Calculated properties

hybrid DFT (HSE06) gives YTa7O19 [P-6c2, no. 188] a calculated minimum direct band gap of 4.83 eV and a bandgap calculated with spin–orbit coupling (SOC) of 4.65 eV.

hybrid DFT (HSE06) gives SrCuScTe3 [Cmcm, no. 63] a calculated minimum direct band gap of 1.22 eV.

hybrid DFT (HSE06) predicts that Ga2Se5 [C2] has a calculated minimum direct band gap of 2.43 eV and a bandgap calculated with spin–orbit coupling (SOC) of 2.09 eV.

HSE06+D3 predicts that Sr3Ga2O6 [P21] has a calculated minimum direct band gap of 4.43 eV, a bandgap calculated with spin–orbit coupling (SOC) of 4.38 eV, a mass per unit volume of 4.37 g/cm3 and a formation energy ΔEcp relative to the most competing phases of 98 meV/atom.